Computed values

crystal; system; theory; adiabatic ionisation potential (AIP) [eV]
gaseous SiOI; name: iodooxosilicon; ωB97M-V//ωB97X-D3(BJ); 8.71
gaseous SiH3; name: silyl radical; r2SCAN-D4//ωB97X-D3(BJ); 8.34